Computed values

PBEsol ΔSCF on r2SCAN+rVV10 geometries gives a surface Ru atom (bonded to 6 Al and 4 Ru, and to N of the adsorbate; 0.2 Å above the adsorbate-free surface's top heavy atom) beside intact adsorbed HNMe2 on pristine RuAl (110) facet (coverage 1.00 per nm²) (remark: its lab check passed, but had no case like this) a core-level Ru 3d5/2 binding-energy shift (relative to the substrate's own line) of 0.22 eV.